Computed values

r2SCAN predicts that ScTiTaOs4Al(001) (P4/mmm, No. 123) has a surface energy γ of 3.2 J/m^2.
Experiment gives MnF2 (rutile, P42/mnm) an ordered moment of 5 μB (for Mn). r2SCAN+U predicts that MnF2 (Pbcn, No. 60) has a site magnetic moment (max.) of 4.23 Bohr magnetons, a saturation magnetisation μ_0M_s of 0.00 T and a ferromagnetic stabilization energy relative to the lowest competing magnetic order of -18 meV per magnetic atom.
r2SCAN gives the (11-22) surface of Zr11NbSn6 (P-31m) a workfunction of 4.0 eV.
r2SCAN predicts that CoFeN (P4mm, No. 99) (elements: metals) has a lowest antisite pair formation energy of 0.21 eV.
G₀W₀@r2SCAN predicts that Ti6Sn4W3MoO32 (P1, No. 1) has a one-shot GW band gap of 3.32 eV.
r2SCAN predicts that W2Pt2C (P-3m1) has a volumetric mass density of 18.39 g/cm³, a formation energy ΔE_cp relative to the most competing phases of 268 meV per atom, a cohesive energy of the solid of 6.99 eV/atom and a DOS at the Fermi level of 0.47 per eV per atom.
r2SCAN predicts that BaPdPt2 (R-3m) has a heat of formation of -0.7 eV/atom.
r2SCAN+rVV10 predicts that CsBiO3 (Fd-3m, No. 227) has an average volume per atom of 18 Å³/atom.
r2SCAN gives InMo6Se2S6 (R-3, No. 148) a net magnetic moment μ of 0.0 μB/atom.
r2SCAN+rVV10 gives RbHgBr3 (P4/mmm) a volumetric mass density of 5.49 g/cm³, a formation energy ΔE_cp relative to the most competing phases of 13 meV per atom and a cohesive energy of the solid of 2.35 eV/atom.
HSE06 gives Os2TiGe (Fm-3m, No. 225) a calculated lowest direct bandgap of 0.75 eV, a calculated electronic band gap E_g with SOC included of 0.52 eV, a volumetric mass density of 14.92 g/cm³ and a formation energy ΔE_cp relative to the most competing phases of -58 meV per atom.
LDA predicts that Rb2BaSiO4 (C2/m, No. 12) has a net magnetic moment μ of 0.0 μB/atom.
PBEsol gives Tl2Sc6Sb3Te6 (P-31m, No. 162) a net magnetic moment μ of 0.0 μB/atom.
r2SCAN predicts that TlAsO2 (Ama2) has a net magnetic moment μ of 0.0 μB/atom.
r2SCAN+U predicts that V2MoO7 (Pa-3, No. 205) has a net magnetic moment μ of 0.2 μB/atom.
HSE06 fit to orders predicts that CuGa2O4 (P21/m) (transition: Néel) has a Néel temperature in the mean-field approximation from a fit to HSE06 energies of magnetic configurations of 40 K, a Weiss temperature θ from exchange constants fitted to HSE06 spin-configuration energies of 11 K, a HSE06 spin-wave bandwidth from exchange constants fitted to magnetic orderings of 35 meV and a spin-wave speed c from a spin model fitted to HSE06 energies of magnetic orderings of 5.7 km/s.
r2SCAN gives Li10Mg(PO4)4(001) (Pm, No. 6) a surface energy γ of 0.5 J/m^2.
r2SCAN predicts that Ni3CoO6 (P-1, No. 2) has a site magnetic moment (max.) of 1.26 Bohr magnetons, a saturation magnetisation μ_0M_s of 0.40 T, a magnitude of the spin polarization at the Fermi level of 100 % and a ferromagnetic stabilization energy relative to the lowest competing magnetic order of 14 meV per magnetic atom.
HSE06 gives Li11AuMo6O24 (P1, No. 1) a calculated E_gap of 4.5 eV.
r2SCAN+rVV10 gives NaSnN (R3m, No. 160) an elastic shear modulus of 31 GPa and a Young's modulus (Y) of 78 GPa.
r2SCAN+D4 gives Bi3Sb (R-3m, No. 166) an average volume per atom of 35 Å³/atom.
r2SCAN predicts that CaRu2B2(110) (Fddd, No. 70) has a workfunction of 4.3 eV.
r2SCAN predicts that Na2NiN (P-3m1, No. 164) has a bulk modulus of 62 GPa.
r2SCAN gives ZrSn3O8 (Pmmm, No. 47) an elastic shear modulus of 98 GPa and a Young's modulus (Y) of 253 GPa.